Ir(111), with a quarter layer of O in fcc hollows (2×2), surface Ir atom (bonded to 9 Ir, and to F of the adsorbate; 1.3 Å below the adsorbate-free surface's top heavy atom) beside intact adsorbed BF3, coverage 0.98 per nm²; PBEsol ΔSCF on r²SCAN+rVV10 geometries (remark: its lab check passed, but had no case like this; a bond of the surface opens); core-level Ir 4f7/2 binding energy (from the Fermi level, calibrated to one measured line): 60.53 eV; core-level Ir 4f7/2 binding-energy shift (relative to the substrate's own line): -0.28 eV